Simulation summary

Task: estimate the harmonic transition-state theory on rev-vdW-DF2 result for the reaction SiH2I2* → SiH2I* + I* on Si-terminated IrSi(011) (axes b < a < c) precovered with 2.5 CH2CHCH2 per nm² (in-plane cell area 1.57 nm²) (remark: this method missed its lab check on clean surfaces' barriers; the saddle is mainly another motion than the bond's breaking).
Answer: log10 of the reverse rate constant in s⁻¹ at 300 °C, per site at unit coverages -11.2

Q: What does DFT-PBEsol give for RuSi (Pm-3m) (in compression along [110], other stresses relaxed)?
A: The compressive Cauchy stress at a compressive strain of 0.8% is 2.02 GPa, the compressive Cauchy stress at a compressive strain of 2% is 5.56 GPa, the compressive Cauchy stress at a compressive strain of 4% is 12.8 GPa, the compressive Cauchy stress at a compressive strain of 6% is 20.8 GPa and the compressive Cauchy stress at a compressive strain of 8% is 29.4 GPa.

Q: What does HSE06 ΔSCF on r²SCAN geometries give for Cl<sub>S</sub>-Ag<sub>Zn</sub> in zinc-blende ZnS (F-43m) (charge 0, atom: S with 3 Zn at 2.28 to 2.30 Å and 1 Ag at 2.44 Å, 2.4 Å from the defect) (remark: such values missed their lab check, which had only other elements)?
A: The change in sulfur 2p binding energy from its perfect-crystal value is -0.42 eV.

Q: What does LAK on r²SCAN geometries give for an O atom (bonded to 1 Ga and 3 Zn; 3.66 Å from the defect) at interstitial H (charge +1; as a hydroxyl; nearest metals Ga at 2.4 Å, Zn at 2.4 Å, Ga at 2.7 Å, Ga at 2.7 Å and Zn at 2.9 Å) in amorphous Ga-Zn oxide (Ga:Zn = 1:1) (remark: such values missed their lab check; a learned potential made the glass; includes a lasting rearrangement of the glass)?
A: The oxygen-17 quadrupolar coupling C_Q is 2.42 MHz.

Q: What does harmonic transition-state theory on optB88-vdW//rev-vdW-DF2 give for the reaction Si2H6* → 2 SiH3* on Si-terminated tetragonal MoSi2(112) precovered with 1.8 C6H6 per nm² (in-plane cell area 1.65 nm²) (remark: the same calculation in rev-vdW-DF2 missed its lab check on clean surfaces' barriers)?
A: The log10(k<sub>f</sub>/s⁻¹) at 200 °C is 0.5, the log10(k<sub>f</sub>/s⁻¹) at 300 °C is 2.4, the log10(k<sub>f</sub>/s⁻¹) at 400 °C is 3.8 and the log10 γ (reaction probability per gas-phase collision with the surface, no blocking by the layer, 300 °C) is -7.5.

Q: What does LAK on r²SCAN geometries give for Y-substituted GaAs (F-43m, 1.56% Y occupancy on the Ga site, 3.4×10²⁰ cm⁻³) (without spin-orbit coupling, periodic arrangement of neutral dopant atoms, undoped bulk r2SCAN cell dimensions) (remark: the same calculation in HSE06 missed its lab check)?
A: The calculated change in E<sub>g</sub> with doping (host-like valence edge to host-like conduction edge) is 0.038 eV.

Task: estimate the ωB97X-D3(BJ) result for gaseous As(NHMe)3 (name: tris(methylamino)arsine).
Answer: distance from the As centre to the nearest ligand N atom 1.837 Å, max. central atom-ligand distance d(As-N) 1.853 Å, θ<sub>min</sub>(N–As–N) 91 deg and maximum N–As–N valence angle 106 deg

Task: estimate the r²SCAN+rVV10 on r²SCAN geometries result for an extra Rh atom in amorphous SiOₓ with x = 1.5 (total charge +2, E<sub>F</sub> halfway between the band edges, sample mean over cells with the metal at each cell's lowest-energy site) (remark: not checked against measurements; the glass is a bond-switching model; the glass settled further in some cells; charge or spin leaves the guest in some cells).
Answer: insertion energy relative to bulk Rh 3.88 eV and insertion energy relative to an isolated Rh atom -1.91 eV

Q: What does ωB97M-V//ωB97X-D3(BJ) give for the gas-phase protolysis W(NH2)3Cl3 + NH3 → W(NH2)4Cl2 + HCl (remark: this method missed its lab check on activation energies)?
A: The enthalpy of the singlet transition state for step 2 of 2 relative to the separated reactants at 298 K is 25.1 kJ mol⁻¹.

Task: estimate the TASK on r²SCAN geometries result for cubic BN (F-43m) containing 5.3×10²¹ cm⁻³ substitutional O on N sites (6.25% site fraction) (without spin-orbit coupling, periodic arrangement of neutral dopant atoms, undoped bulk r2SCAN cell dimensions) (remark: the same calculation in HSE06 missed its lab check; the Fermi level is uncertain).
Answer: Fermi energy E<sub>F</sub> above the valence-band maximum (VBM) 6.317 eV

Q: What does HSE06 on r²SCAN+rVV10 geometries give for Mg-doped polar orthorhombic Hf<sub>0.5</sub>Zr<sub>0.5</sub>O<sub>2</sub> (Pca2₁) with Mg on 6.25% of cation sites and charge-compensating vacancies on 3.12% of O sites ((001)-oriented film at +2% epitaxial strain, biaxial, one Hf<sub>15</sub>Zr<sub>15</sub>Mg<sub>2</sub>O<sub>62</sub> special quasirandom structure, uniform switching in which polar layers become spacers and vice versa) (remark: not checked against measurements)?
A: The polarization switching barrier is 28.9 meV per formula unit.

Q: What does RPBE on rescaled rev-vdW-DF2 geometries give for Sb in place of one Al atom in the top plane of the Al/Ru-terminated RuAl(110) surface (remark: the same calculation in rev-vdW-DF2 missed its lab check on pure metals)?
A: The ΔE<sub>sub</sub> (Sb from SbH<sub>3</sub>(g) − 3/2 H<sub>2</sub>(g), Al to Al(s)) is -1.26 eV and the seg. energy (ref. like site at depth 4.2 Å, negative favors this site) is -1.37 eV.

Task: estimate the rev-vdW-DF2 result for the step from cyclo[CCCHCH(O)CHCH]* and O* (initial state) to cyclo[CCCHCCH(O)CH]* and OH* (final state) on the Ir(100) facet (remark: this method missed its lab check).
Answer: activation energy relative to the separately adsorbed reactants 1.44 eV

Task: estimate the r²SCAN+rVV10 on rev-vdW-DF2 geometries result for an ordered monolayer of the alcohol C12H26O (R-OH → RO* + H*, R = dodecyl, H* on a surface anion) on bare (110)-oriented RuO<sub>2</sub> surface (5.1 molecules per square nanometre, with 2 in the computational cell) (remark: this kind of calculation missed its lab check; r2SCAN+rVV10's magnetism here may be an artefact; such changes were mostly too negative; protons moved, so the layer isn't quite the equation's product; without spin, though the layer may be magnetic).
Answer: work function change upon coating -1.33 eV

Task: estimate the transition-state theory with Eckart tunneling on PW6B95-D3(BJ)//ωB97X-D3(BJ) result for the gas-phase protolysis NbCp(CO)4 + CH3OH → Nb(CH3O)(CO)4 + CpH (remark: the same calculation in ωB97M-V missed its lab check on rates).
Answer: log10 of the bimolecular rate constant in cm³/(molecule·s) at 100 °C (high-pressure limit) -32.8, log10 of the bimolecular rate constant in cm³/(molecule·s) at 200 °C (high-pressure limit) -29.0, log10 of the bimolecular rate constant in cm³/(molecule·s) at 300 °C (high-pressure limit) -26.4 and log10 of the bimolecular rate constant in cm³/(molecule·s) at 400 °C (high-pressure limit) -24.6

Task: estimate the r²SCAN-D4//ωB97X-D3(BJ) result for the initial complex formed between Ta(OH)<sub>2</sub>Br<sub>3</sub> and H<sub>2</sub>O in the gas phase before protolytic cleavage to Ta(OH)<sub>3</sub>Br<sub>2</sub> and HBr (in the singlet electronic state) (remark: not checked against measurements).
Answer: enthalpy relative to the separated reactants at 298 K -67.1 kJ mol⁻¹

Q: What does rev-vdW-DF2 give for the band of the symmetric N-H stretch of weakly hydrogen-bonded NH2 bonded to Si (one mode per cell) at the reacting site before the step N-H* + HfCl4 → N-HfCl3* + HCl on a-Si<sub>3</sub>N<sub>4</sub> surface (4.3 NH<sub>2</sub> nm⁻², 4.3 NH nm⁻²) (in-plane cell area of 1.2 nm²) (remark: such values missed their lab check in r2SCAN+rVV10; one small patch, and a learned potential made the glass)?
A: The ω<sub>harm</sub> is 3337 1/cm.

Task: estimate the HISS result for O<sub>i</sub>-O<sub>i</sub> in indium gallium zinc oxide (P2/m) (cation-ordered structure, total magnetic moment 0 μB for q = +2 and 1 μB for q = +1, metastable configuration at q = +2) (remark: a lower electronic state was found; one charge is never the lowest (negative U); the pair isn't bound at some charges; such values missed their lab check).
Answer: ΔE<sub>rel</sub> at q = +2, initial geometry q = +1 1.86 eV

Task: estimate the harmonic transition-state theory on rev-vdW-DF2 result for the reaction CH3N(CH)CHCH* → CH3NCH* + C2H2* on Co/Si-terminated CoSi2(110) (remark: this method missed its lab check on barriers).
Answer: log10(k<sub>f</sub>/s⁻¹) at 200 °C 3.7, log10(k<sub>f</sub>/s⁻¹) at 300 °C 5.2, log10(k<sub>f</sub>/s⁻¹) at 400 °C 6.3 and log10 of the reverse rate constant in s⁻¹ at 300 °C, per site at unit coverages 1.1

Q: What does ωB97M-V//ωB97X-D3(BJ) give for the gas-phase formation of ReClF<sub>5</sub> and BCl<sub>2</sub>F from ReF<sub>6</sub> and BCl<sub>3</sub> via ligand exchange (remark: not checked against measurements; strong spin-orbit coupling is left out)?
A: The doublet-path TS enthalpy at 298 K, elementary step 2 of 2, from separated reactants is 49.1 kJ mol⁻¹.

Q: What does DFT-HSE06 give for H<sub>i</sub>-As<sub>N</sub> in wurtzite gallium mononitride (charge 0, spin 1/2, about Cs symmetry, nucleus: H with 1 N at 1.06 Å and 1 Ga at 1.82 Å, part of the defect, 1.82 Å from the atom with the most spin) (remark: this charge is never the stable one)?
A: The ¹H HFC A<sub>xx</sub> (principal value of smallest magnitude) is 30.2 MHz, the ¹H hyperfine parameter A<sub>2</sub> (principal values ordered by magnitude) is -87.9 MHz and the largest-magnitude eigenvalue of A(¹H) is -88.1 MHz.

Task: estimate the optB88-vdW on rev-vdW-DF2 geometries result for an ordered monolayer of the carboxylic acid C7HF5O2 (R-COOH → RCOO* + H*, R = pentafluorophenyl, H* on a surface anion) on bare (10-10)-oriented AlN surface (2.59 molecules per square nanometre, with 2 in the computational cell) (remark: this kind of calculation missed its lab check; such changes were mostly too negative).
Answer: ΔΦ (vacuum level shift, no band bending) -0.75 eV

Q: What does r²SCAN ΔSCF on HSE06 geometries give for a Si atom (bonded to 4 O at 1.59 to 1.67 Å; 2.2 Å from the defect's centre; 1.0 Å into the amorphous SiO2 from the interface) at interstitial H (charge +1; 0.1 Å into the amorphous SiO2 from the interface) in a stack of all-amorphous HfO<sub>2</sub>-on-SiO<sub>2</sub> stack (remark: atoms' shifts narrowly missed their lab check; one small model of the interface; the frozen core made Si's shifts 12% too large in test molecules)?
A: The Si 2p core-level shift relative to the same atom in the defect-free structure is 1.02 eV.

Q: What does transition-state theory on rev-vdW-DF2//r²SCAN+rVV10 give for the reaction F* + H* → HF(g) (recombinative desorption) at the two atoms of one dimer (Si-F and Ge-H) on otherwise Cl-covered Si(001)-2×1 (2.36 nm² cell) (remark: r2SCAN+rVV10 missed its lab check on barriers; the products lie above the transition state)?
A: The decimal log of the per-second rate constant for surmounting the reaction barrier at 400 °C is -3.1, the decimal log of the per-second rate constant for surmounting the reaction barrier at 600 °C is 0.6, the decimal log of the per-second rate constant for surmounting the reaction barrier at 800 °C is 3.0 and the decimal log of the per-second rate constant for surmounting the reaction barrier at 1000 °C is 4.6.

Task: estimate the PBEsol ΔSCF on r²SCAN+rVV10 geometries result for a surface Mo atom (bonded to 10 Mo, and to S of the adsorbate; level with the adsorbate-free surface's top heavy atom) beside intact adsorbed SO2 on pristine molybdenum (110) substrate (coverage = 0.89/nm2) (remark: at best metastable, as a reacted form is lower).
Answer: Mo 3d5/2 binding energy (referenced to the Fermi level, calibrated to one measured line) 227.48 eV and ΔBE(Mo 3d5/2) vs. the substrate peak -0.42 eV

Q: What does DFT-r2SCAN give for vacancy-assisted Ta migration in Ni<sub>2</sub>Al<sub>3</sub> (P-3m1) (Ni-site substitutional–vacancy pair, vacancy also on the Ni site) (remark: not checked against measurements; an upper bound; activation energies built on it missed their lab check)?
A: The migration barrier within the (001) plane is 2.41 eV and the maximum saddle-point energy of the dopant-moving jumps, with the lowest dopant–vacancy pair as zero is 2.19 eV.

Task: estimate the rev-vdW-DF2 result for the band of the Si-O stretch of OH bonded to Hf and Si (one mode per cell) at the reacting site after the step O-HfI3* + NH3 → O-HfI2(NH2)* + HI (earlier: HfI4 binds at O-H and loses I as HI) on Q³ α-cristobalite SiO<sub>2</sub>(101) surface (4.9 SiOH nm⁻²) (in-plane cell area of 1.6 nm²) (remark: such values missed their lab check in r2SCAN+rVV10; the product may have lower forms).
Answer: ω<sub>harm</sub> 797 1/cm

Q: What does DFT-HSE06 give for Cr<sub>Hf</sub> in hafnium zirconate (Pc) (polar orthorhombic phase, Hf and Zr in alternate (001) planes, charge -2, spin 2, about C1 symmetry, nucleus: Cr with 5 O at 2.05 to 2.28 Å, part of the defect and with the most spin) (remark: not checked against measurements)?
A: The ⁵³Cr quadrupolar coupling constant C<sub>Q</sub> is 22.7 MHz and the quadrupolar asymmetry parameter η<sub>Q</sub> is 0.58.

Q: What does G0W0@ωB97X-D3(BJ)//ωB97X-D3(BJ) give for gaseous SnCl2(AsH3) (name: (arsine)dichlorotin) (remark: not checked against measurements)?
A: The binding energy of occupied level 2 counted down from the HOMO, degenerate levels counted once is 10.6 eV, the binding energy of occupied level 3 counted down from the HOMO, degenerate levels counted once is 10.7 eV, the binding energy of occupied level 4 counted down from the HOMO, degenerate levels counted once is 11.1 eV, the binding energy of occupied level 5 counted down from the HOMO, degenerate levels counted once is 11.6 eV, the binding energy of occupied level 6 counted down from the HOMO, degenerate levels counted once is 12.2 eV and the binding energy of occupied level 7 counted down from the HOMO, degenerate levels counted once is 12.2 eV.

Task: estimate the PBEsol on rescaled r²SCAN geometries result for Ar bound to the C vacancy in Ti<sub>2</sub>AlC (P6<sub>3</sub>/mmc) (6 Ti neighboring Ar, counting the cost of forming the C vacancy, chemical potentials from gas-phase Ar and elemental C) (remark: not checked against measurements).
Answer: dissolution energy neglecting zero-point vibrations 8.01 eV and solution energy including r2SCAN zero-point energy 8.07 eV

Q: What does DFT-HSE06 give for Os<sub>Ti</sub> in tetragonal strontium titanium oxide (I4/mcm) (charge +3, spin 1/2, about C1 symmetry, nucleus: O with 1 Os at 1.87 Å, 1 Ti at 2.16 Å and 2 Sr at 2.81 to 2.82 Å, 1.87 Å from the atom with the most spin, mean of 2 alike) (remark: some of the distortion may be the host's own)?
A: The ¹⁷O principal hyperfine coupling constant (smallest in magnitude) is 10.1 MHz, the principal component of A(¹⁷O) with the second-largest magnitude is 10.7 MHz, the principal component of A(¹⁷O) with the largest absolute value is -41.7 MHz and the core contribution to the ¹⁷O Fermi contact term is 14.0 MHz.

Task: estimate the DFT-r2SCAN result for Si<sub>3</sub>Ge (P-4m2) with a substitutional O concentration of 7.5×10²⁰/cm³ (6.25% of Ge lattice sites) (ordered alloy, periodic array of neutral dopants, at the undoped r2SCAN lattice, site symmetry mm2) (remark: not checked against measurements).
Answer: relative change in lattice parameter c on relaxing the cell 0.900 %, stress-free strain perpendicular to c -0.941 %, ratio of linear lattice strain to dopant concentration, ε/N -4.34 Å³ and calculated band gap change due to dopant-induced lattice strain alone -0.115 eV